{"compound": "diamond cubic Si", "space_group": "Fd-3m", "system": "B on Si's site next to S on Si's site, charge 0, spin 1/2, about C3v symmetry, nucleus: Si with 4 Si at 2.36 Å, 9.33 Å from the atom with the most spin, mean of 3 alike", "method": "PBEsol on HSE06 geometries", "remark": "probably depends on the cell's size", "site spin magnetisation (Voronoi-cell integration) [electrons]": 0.005}
{"compound": "4H-SiC", "space_group": "No. 186", "system": "(V_{C}–V_{C}) defect complex, 4H polytype, charge -1, spin 1/2, on the quasi-cubic site of C and the quasi-cubic site of C, about C1 symmetry, nucleus: Si with 4 C at 1.88 to 1.89 Å, 3.05 Å from the atom with the most spin", "method": "r2SCAN on HSE06 geometries", "site spin magnetisation (Voronoi-cell integration) [electrons]": 0.018}
{"compound": "monoclinic HfO₂", "space_group": "No. 14", "system": "(Oᵢ–Si_{Hf}) defect complex, charge -1, spin 1/2, about C1 symmetry, nucleus: Hf with 7 O at 2.04 to 2.27 Å, 2.14 Å from the atom with the most spin", "method": "PBEsol on HSE06 geometries", "remark": "this charge is never the stable one", "site spin magnetisation (Voronoi-cell integration) [electrons]": -0.005}
{"compound": "quartz (SiO₂)", "space_group": "No. 154", "system": "(Ge_{Si}–B_{Si}) defect complex, charge 0, spin 1/2, about C1 symmetry, nucleus: Si with 4 O at 1.61 to 1.62 Å, 4.35 Å from the atom with the most spin", "method": "PBEsol on HSE06 geometries", "site spin magnetisation (Voronoi-cell integration) [electrons]": 0.000}
{"compound": "beta-Si3N4", "space_group": "P63/m", "system": "O on N's site, charge -2, spin 1/2, on the N site with 3 Si at a mean 1.74 Å, about C1 symmetry, nucleus: Si with 3 N at 1.80 to 1.84 Å, 2.72 Å from the atom with the most spin", "method": "r2SCAN on HSE06 geometries", "remark": "this charge is never the stable one", "site spin magnetisation (Voronoi-cell integration) [electrons]": 0.163}